Calculated properties

Compound, Space group, Method, Cell length a [Å], Cell length c [Å]
Na2MnSnSe4, "P-4, #81", r²SCAN, 6.768, 10.19